Within DFT-PBEsol, LaLiIn (#194) is found to have a cell volume per atom of 25.0 Å3/atom. BaSb<sub>7</sub>O<sub>9</sub> (#123) was studied in PET-OMAD-S (machine-learned potential), where its cell volume per atom equals 16.3 Å3/atom. Within DFT (r2SCAN), HfCuSn (#189) is found to have a cell volume per atom of 18.4 Å3/atom. Within r2SCAN+D3(BJ), ZrSSe (#31) is found to have a cell volume per atom of 24.6 Å3/atom. HfTa<sub>2</sub>VO<sub>8</sub> (#21) was studied in DFT (r2SCAN), where its cell volume per atom equals 13.1 Å3/atom. Within hybrid DFT (HSE06), Mg<sub>3</sub>TeSe<sub>2</sub> (#71) is found to have a cell volume per atom of 22.2 Å3/atom. Sc<sub>3</sub>InGa<sub>2</sub>Al<sub>4</sub>N<sub>10</sub> (#5) was studied in DFT (r2SCAN), where its cell volume per atom equals 12.2 Å3/atom. Within DFT (LDA), HfRu<sub>2</sub>Cu (#123) (at 8 GPa) is found to have a cell volume per atom of 13.6 Å3/atom.